Calculated properties

compound & symmetry & system & functional & remark & electron affinity [eV] \\
\hline
cobalt phosphoselenide & P2₁/c & (100) slab, 16.6 Å thick layer & HISS & - & 4.3 \\
sodium molybdenum fluoride NaMoF₆ & Fm-3m & (001) slab, 4.2 Å thick layer & GGA-PBEsol & - & 5.1 \\
Pb₃S₂Br₂ & - & (001) thin film, ca. 8 Å thick, in the ordered crystal's own setting & r2SCAN meta-GGA & - & 3.5 \\
intermetallic Ba₂CdBi₂ & Cmc2₁ & (100) slab, 7.5 Å thick layer & r2SCAN meta-GGA & - & 3.1 \\
Tl₃SeF & P2₁/m & (010) slab, 8.5 Å thick layer & GGA-PBEsol & - & 2.9 \\
zinc diarsenide & P4₃2₁2 & (001) slab, 4.8 Å thick layer & HSEsol & - & 3.4 \\
Cd₅Se₂Te₃ & Imm2 & (100) slab, 6.7 Å thick layer & r2SCAN meta-GGA & - & 3.8 \\
GaB₂P₃ & Imm2 & (100) slab, 10.1 Å thick layer & GGA-PBEsol & - & 4.9 \\
silver telluride Ag₃Te & P6₃/mmc & (10-10) slab, 10.7 Å thick layer & r2SCAN meta-GGA & - & 4.5 \\
Ge5Si & P21/m & (010) surface, 6.0 Å film, hydrogen-capped & r2SCAN meta-GGA & - & 3.0 \\
CoSb2F12 & P-1 & sheet, 2 layers & r2SCAN meta-GGA & - & 6.4 \\
NaAlP₂Se₆ & - & nanosheet & WC & - & 3.9 \\
TlCdBr3 & Pnma & (010) surface, 8.2 Å film & N12 & doubtful: a label or description may not fit the structure that was computed & 2.7 \\
K₂TlPO₄ & Imm2 & (100) slab, 14.2 Å thick layer & SCAN+rVV10 & - & 2.7 \\
Cd2ZnS2Te & Cm & (010) surface, 4.1 Å film & HSE06 hybrid DFT & - & 3.2 \\
Zr₂SSeTe₂ & Pm & nanosheet, 1L & HISS+SOC & doubtful: this k-mesh is coarse for a metal & 4.8 \\